Computed values

Crystal  Theory  log10 of the p-type carrier density in 1/cm³  log₁₀ of the solubility C_sol in cm⁻³  Dopant supersaturation [eV]
MoS2 doped to 10^20.7 cm⁻³ with niobium and grown at 700 °C with the anion chemical potential a fraction 0.65 of the way from the anion-poor to the anion-rich limit  VASP (PBEsol with hybrid band edges)  20.70  20.28  0.416